DFT results

Calculations on C18H12F4 (space group P-1) (-2% uniaxial strain along [010]) with rVV10 (remark: doubtful) yield a hole conductivity effective mass (directional harmonic mean) of 0.630 m0.